At the DFT (LDA) level, monoclinic C₂As₄O₄Se₃ (C2/c, monoclinic) (remark: doubtful) shows a reciprocal of the direction-averaged inverse hole effective mass of 1.053 m₀.